Computed values

Calculations on gaseous TiCl3(StBu) (name: (tert-butanethiolato)trichlorotitanium) with ωB97X-D3(BJ) yield a largest angle subtended at Ti by Cl and S of 111 degrees.